[HSE06+rVV10 on r2SCAN+rVV10 geometries] one Cr atom on free-standing monolayer h-BN with a divacancy (remark: not checked against measurements; leaving the opening costs more): barrier to pass through the sheet from where it lands = 0.19 eV
[r2SCAN-D4//ωB97X-D3(BJ)] the gas-phase dissociative ionization e⁻ + MoClBr4 → MoClBr3 + Br⁺ + 2 e⁻ (remark: not checked against measurements): thermochemical threshold energy at 0 K = 13.24 eV
[transition-state theory on ωB97M-V//r2SCAN+rVV10] amorphous Si3N4 with 4.3 NH2 and 4.3 NH per nm², bis(cyclopentadienyl)dimethylhafnium adsorbed, 1.16 nm² cell (remark: not checked against measurements; one patch of a glass that a learned potential made; the slab has a lower form): Arrhenius activation energy of molecular desorption (250 °C) = 0.87 eV, log10 of the rate constant of molecular desorption in s⁻¹ (150 °C) = 7.4, log10 of the rate constant of molecular desorption in s⁻¹ (250 °C) = 9.4, log10 of the rate constant of molecular desorption in s⁻¹ (350 °C) = 10.7, log10 of the rate constant of molecular desorption in s⁻¹ (450 °C) = 11.6
[r2SCAN on r2SCAN+rVV10 geometries] (101) face of alpha-cristobalite (SiO2) bearing 4.9 silicon-bonded CH3 groups per square nanometer, surface C atom (bonded to 3 H and Si; level with the surface's top heavy atom; one of 4 alike): Bader charge of C (ground state) = -0.76 e, Bader charge of C (with the core hole, counting its charge) = -1.42 e
[DD-PBE0 on HSE06 geometries] MgO, O vacancy (VO), charge +1, spin 1/2, about Oh symmetry, nucleus: O with 6 Mg at 2.09 to 2.11 Å, 4.65 Å from the atom with the most spin, mean of 12 alike: isotropic ¹⁷O hyperfine coupling a = -0.97 MHz, axial ¹⁷O hyperfine coupling b (A∥ = a + 2b) = -0.12 MHz, quadrupole coupling eQVzz/h of ¹⁷O = -0.06 MHz, net spin on the atom (in its Voronoi cell) = 0.001 electrons
[BEEF-vdW on rev-vdW-DF2 geometries] bare α-Al2O3(0001), ordered monolayer of the thiol C10H5F17S (R-SH → RS* + H*, R = 1H,1H,2H,2H-perfluorodecyl, H* on a surface anion), 2.04 molecules per nm², 2 per cell (remark: this kind of calculation missed its lab check; such changes were mostly too negative; a surface atom has sunk, which raises the work function, and another form may be as low): change in work function on coating (the step in the vacuum level, with no band bending) = 0.62 eV
[r2SCAN with HSE06 band edges] ZrO2 in P42/nmc, interstitial Ni, in the growth that favours it most, with chemical potentials relative to the elements of 0 eV for Ni (remark: a lower state may be missing; an unsure finite-size correction; not checked against measurements): formation energy with Fermi level at valence band top (charge +4) = -7.00 eV
[ωB97M-V/C-PCM//B3LYP-D4 with no outer waters and a literature proton hydration energy] the aqueous equilibrium [Zr(OH)4(H2O)2] ⇌ [Zr(OH)5(H2O)]⁻ + H⁺ (remark: the same calculation in ωB97M-V/SMD missed its lab check): pKa at 25 °C = 10.1